DFT results

When the reaction S-S + HBr → S-Br + H-S of one molecule with one S-S bond in amorphous phase of GeS2 (at one 2.06 Å bond picked for a low transition state, with the attacked S bonded to 1 S and 1 Ge, and the leaving S to 2 S at an angle of 107° to the bond, in the product) is calculated with r²SCAN+rVV10 (remark: a learned potential made the glass), the distance from the attacked S to the leaving S is 3.28 Å, the distance from the attacked S to the molecule's Br is 2.28 Å, the distance from the molecule's Br to the transferred H is 3.44 Å and the distance from the leaving S to the transferred H is 1.36 Å.